{"formula": "MgMnO4Sc", "sg": "P2/m", "xc": "r²SCAN+U", "mass per unit volume [g cm⁻³]": 3.95, "ΔE vs. competing phases [meV atom⁻¹]": 50}
{"formula": "B2C2Mg", "sg": "Pbcn", "case": "(100) facet", "xc": "r²SCAN+rVV10", "E_vac − EF [eV]": 2.81}
{"formula": "B2C5LiN", "sg": "Pnma", "xc": "r²SCAN", "calculated energy band gap [eV]": 0.76}
{"formula": "K2Si2O5·3H2O", "sg": "R32", "xc": "r²SCAN+rVV10", "mass per unit volume [g cm⁻³]": 2.23, "ΔE vs. competing phases [meV atom⁻¹]": 71, "atomisation energy per atom [eV atom⁻¹]": 4.55}
{"formula": "Al3C2N", "sg": "R-3m", "xc": "r²SCAN", "atomic volume [Å3/atom]": 11.2}
{"formula": "Ca5Fe6O14", "sg": "R-3", "xc": "r²SCAN, by a search for non-collinear orders", "net magnetic moment (non-collinear calculation) [μB per formula unit]": 0.00}
{"formula": "Mn4NiO8", "sg": "C2/m", "xc": "r²SCAN+U", "remark": "not an altermagnet", "current spin polarization P (maximized over direction) [%]": 0.00, "max. AM spin splitting [eV]": 0.00, "mean altermagnetic spin-splitting energy ⟨ΔE⟩ [eV]": 0.000}
{"formula": "Na2O4RaSi", "sg": "I-42m", "xc": "HSE", "calculated energy band gap [eV]": 5.23}